Compound  Space group  System  Theory  Remark  Density of electronic states g(E) within roughly 0.2 eV on either side of the Fermi level [states/eV per atom]
monoclinic VBr$_{3}$ (vanadium bromide)  #12  with the lattice vectors of VCl$_{3}$  r²SCAN+D3(BJ)  doubtful  0.171